Computed values

[MACE-MPA-0 (machine-learned potential)] β-Si3N4 (P63/m), -1.6% biaxial strain in the (0001) plane: strain energy per atom = 9.125 meV per atom, mean in-plane normal stress in the tension-positive convention = -8.746 GPa
[CHGNet 0.3.0 (machine-learned potential)] HfN2W (P-6m2), under uniaxial strain of +2.4% in the [0001] direction, other dimensions fixed: strain energy per atom = 9.466 meV per atom, axial stress under uniaxial loading (tensile positive) = 10.99 GPa
[DFT (PBE)] Li2HfWO6 (C2), -1.6% uniaxial strain along [001]: strain energy per atom = 1.327 meV per atom, axial stress under uniaxial loading (tensile positive) = -1.681 GPa
[DFT-LDA] cubic perovskite O3SrTi, ε_biax = -0.8% in the (001) plane: strain energy per atom = 2.210 meV per atom, mean in-plane normal stress in the tension-positive convention = -3.576 GPa
[DFT (PBEsol)] Ge2N4Si (Cc), -3% [010] uniaxial strain: strain energy per atom = 8.869 meV per atom, axial stress under uniaxial loading (tensile positive) = -8.606 GPa
[DFT-LDA] B31 NiSi, (001) plane strained biaxially by -3%, remaining dimensions unchanged (remark: doubtful): strain energy per atom = 34.40 meV per atom
[PET-OMAD-S+D3(BJ) (machine-learned potential)] α-NaS, ε_biax = +1% in the (0001) plane: strain energy per atom = 0.973 meV per atom, mean in-plane normal stress in the tension-positive convention = 0.724 GPa
[PET-OMat-S+D3(BJ) (machine-learned potential)] GaIn5P6 (P3m1), +0.75% [0001] uniaxial strain: strain energy per atom = 0.491 meV per atom, axial stress under uniaxial loading (tensile positive) = 0.848 GPa